* Y$_3$Au$_4$Ge$_4$ (yttrium gold germanide) (space group Immm, #71): r²SCAN formation enthalpy -0.73 eV atom⁻¹
* intermetallic V$_3$Mn$_4$Ga (space group Pmmm, #47): r²SCAN formation enthalpy -0.27 eV atom⁻¹